{"formula": "manganese(II) sulfide", "sg": "P-43m, No. 215", "xc": "DFT-PBE", "magnetic moment per atom [μ_B/atom]": 1.25}